Computed values

When Ni5CoCu4Bi2 (Cm) is calculated with DFT (LDA), the net magnetization is 0.21 Bohr magnetons per atom.